compound; symmetry; functional; remark; highest phonon wavenumber at q = 0 (without LO–TO splitting) [cm^-1]
tetragonal HfP2Sc; #123; PBEsol; without LO-TO splitting; 364
Tl2Na2TiTe4; C222; PET-MAD-S 1.6 (machine-learned potential); without LO-TO splitting; 281
tetragonal AlGaK2Te4; #121; BEEF-vdW; without LO-TO splitting; 301
orthorhombic ordered Na0.8Cs0.2I; #71; PBEsol; without LO-TO splitting; 158
tetragonal BrCl4Cs2IS; #107; PBEsol; without LO-TO splitting; 326
tetragonal CHN; -; LDA; without LO-TO splitting; 2851
Sr4SeTe3; Cmmm; PET-OMAD-S (machine-learned potential); without LO-TO splitting; 157
tetragonal SnZr2; #139; PBEsol; without LO-TO splitting; 196